With CCSD(T)//ωB97X-D3(BJ), we obtain for the HfCl₂(OH) + Cl⁺ + 2e⁻ channel in the electron ionization of gas-phase HfCl₃(OH) (remark: not checked against measurements) a thermochemical threshold energy at 0 K of 18.15 eV.